Computed values

At the transition-state theory with Eckart tunneling on ωB97M-V//ωB97X-D3(BJ) level, the gas-phase ligand exchange Ru(CH3)Cp(CO)2 + SiH3N(CH3)2 → Ru(N(CH3)2)Cp(CO)2 + SiH3CH3 (remark: not checked against measurements) shows a log10 k_HPL at 100 °C (k in cm³/molecule/s) of -51.4, a log10 k_HPL at 200 °C (k in cm³/molecule/s) of -44.1, a log10 k_HPL at 300 °C (k in cm³/molecule/s) of -39.3 and a log10 k_HPL at 400 °C (k in cm³/molecule/s) of -35.8.

According to transition-state theory with Eckart tunneling on PW6B95-D3(BJ)//ωB97X-D3(BJ), the gas-phase proton-transfer reaction AlH(CH3)2 + CH3SH → AlH(CH3S)(CH3) + CH4 (remark: the same calculation in ωB97M-V missed its lab check on rates) has a log10 k_HPL at 100 °C (k in cm³/molecule/s) of -16.1, a log10 k_HPL at 200 °C (k in cm³/molecule/s) of -15.8, a log10 k_HPL at 300 °C (k in cm³/molecule/s) of -15.5 and a log10 k_HPL at 400 °C (k in cm³/molecule/s) of -15.3.

At the transition-state theory with Eckart tunneling on r2SCAN-D4//ωB97X-D3(BJ) level, the protolytic cleavage of a ligand from Al(C2H5)3 by CH3C(O)OH yielding Al(CH3C(O)O)(C2H5)2 and C2H6 in the gas phase (remark: the same calculation in ωB97M-V missed its lab check on rates; in ωB97M-V at 300 °C it's limited by collisions, so only an upper bound; overstated, as the saddle lies below the reactants) shows a log10 k_HPL at 100 °C (k in cm³/molecule/s) of -9.5, a log10 k_HPL at 200 °C (k in cm³/molecule/s) of -9.4, a log10 k_HPL at 300 °C (k in cm³/molecule/s) of -9.4 and a log10 k_HPL at 400 °C (k in cm³/molecule/s) of -9.3.

At the transition-state theory with Eckart tunneling on PW6B95-D3(BJ)//ωB97X-D3(BJ) level, the gas-phase abstraction Nb(CH3O)5 + CH3 → Nb(CH3O)4(HCHO) + CH4 (remark: not checked against measurements) shows a log10 k_HPL at 100 °C (k in cm³/molecule/s) of -17.1, a log10 k_HPL at 200 °C (k in cm³/molecule/s) of -16.5, a log10 k_HPL at 300 °C (k in cm³/molecule/s) of -16.0 and a log10 k_HPL at 400 °C (k in cm³/molecule/s) of -15.6.

At the transition-state theory with Eckart tunneling on r2SCAN-D4//ωB97X-D3(BJ) (ωB97X-V for some structures) level, the gas-phase ligand exchange MoCp(CO)2(NO) + Al(CH3)3 → Mo(CH3)(CO)2(NO) + Al(CH3)2Cp (remark: not checked against measurements) shows a log10 k_HPL at 100 °C (k in cm³/molecule/s) of -41.0, a log10 k_HPL at 200 °C (k in cm³/molecule/s) of -35.6, a log10 k_HPL at 300 °C (k in cm³/molecule/s) of -32.0 and a log10 k_HPL at 400 °C (k in cm³/molecule/s) of -29.5.

At the transition-state theory with Eckart tunneling on r2SCAN-D4//ωB97X-D3(BJ) level, the gas-phase protolysis MnCp2 + CH3CH2OH → Mn(CH3CH2O)Cp + CpH (remark: the same calculation in ωB97M-V missed its lab check on rates; a ground state's spin is unsure) shows a log10 k_HPL at 100 °C (k in cm³/molecule/s) of -15.7, a log10 k_HPL at 200 °C (k in cm³/molecule/s) of -15.5, a log10 k_HPL at 300 °C (k in cm³/molecule/s) of -15.4 and a log10 k_HPL at 400 °C (k in cm³/molecule/s) of -15.2.

At the transition-state theory with Eckart tunneling on ωB97M-V//ωB97X-D3(BJ) level, the gas-phase proton-transfer reaction Ta(CH3)3Cl2 + HBr → Ta(CH3)3BrCl + HCl (remark: this method missed its lab check on rates) shows a log10 k_HPL at 100 °C (k in cm³/molecule/s) of -21.7, a log10 k_HPL at 200 °C (k in cm³/molecule/s) of -19.9, a log10 k_HPL at 300 °C (k in cm³/molecule/s) of -18.7 and a log10 k_HPL at 400 °C (k in cm³/molecule/s) of -17.9.

According to transition-state theory with Eckart tunneling on r2SCAN-D4//ωB97X-D3(BJ), the gas-phase reaction Mo(MeCp)(CO)(NO) + C6H5OH → MoH(OC6H5)(MeCp)(CO)(NO) (second reactant: a molecular model of a phenolic hydroxyl; surface modeled: an oxidised carbon mask, or a resist) (remark: not checked against measurements; overstated, as the saddle lies below the reactants) has a log10 k_HPL at 100 °C (k in cm³/molecule/s) of -10.6, a log10 k_HPL at 200 °C (k in cm³/molecule/s) of -11.8, a log10 k_HPL at 300 °C (k in cm³/molecule/s) of -12.5 and a log10 k_HPL at 400 °C (k in cm³/molecule/s) of -13.0.

At the transition-state theory with Eckart tunneling on CCSD(T)//ωB97X-D3(BJ) level, the vapor-phase conversion of RuCl2(CO)2 into RuH(OH)Cl2(CO)2 via H2O oxidative addition (remark: the same calculation in ωB97M-V missed its lab check on rates; may be far slower at low pressure; the pair may be trapped as a complex; its basis overbinds saddles with such heavy atoms, so the barrier is probably too low) shows a log10 k_HPL at 100 °C (k in cm³/molecule/s) of -29.8, a log10 k_HPL at 200 °C (k in cm³/molecule/s) of -26.3, a log10 k_HPL at 300 °C (k in cm³/molecule/s) of -24.0 and a log10 k_HPL at 400 °C (k in cm³/molecule/s) of -22.4.

At the transition-state theory with Eckart tunneling on CCSD(T)//ωB97X-D3(BJ) level, the gas-phase proton-transfer reaction SiCl2(NH2)2 + NH3 → SiCl(NH2)3 + HCl (remark: the same calculation in ωB97M-V missed its lab check on rates) shows a log10 k_HPL at 100 °C (k in cm³/molecule/s) of -16.0, a log10 k_HPL at 200 °C (k in cm³/molecule/s) of -15.5, a log10 k_HPL at 300 °C (k in cm³/molecule/s) of -15.2 and a log10 k_HPL at 400 °C (k in cm³/molecule/s) of -15.0.

At the transition-state theory with Eckart tunneling on PBE0-D3(BJ)//ωB97X-D3(BJ) level, the gas-phase protolysis Cu(acac)2 + (CH3)2NNH2 → Cu(CH3N(CH3)NH)(acac) + Hacac (Hacac: acetylacetone (enol), acac: acetylacetonate) (remark: the same calculation in ωB97M-V missed its lab check on rates) shows a log10 k_HPL at 100 °C (k in cm³/molecule/s) of -20.4, a log10 k_HPL at 200 °C (k in cm³/molecule/s) of -19.3, a log10 k_HPL at 300 °C (k in cm³/molecule/s) of -18.6 and a log10 k_HPL at 400 °C (k in cm³/molecule/s) of -18.0.

At the transition-state theory with Eckart tunneling on ωB97M-V//ωB97X-D3(BJ) level, the gas-phase ligand exchange NbH3Cp2 + Zn(C2H5)2 → NbH2(C2H5)Cp2 + ZnH(C2H5) (remark: not checked against measurements) shows a log10 k_HPL at 100 °C (k in cm³/molecule/s) of -34.8, a log10 k_HPL at 200 °C (k in cm³/molecule/s) of -30.7, a log10 k_HPL at 300 °C (k in cm³/molecule/s) of -28.0 and a log10 k_HPL at 400 °C (k in cm³/molecule/s) of -26.1.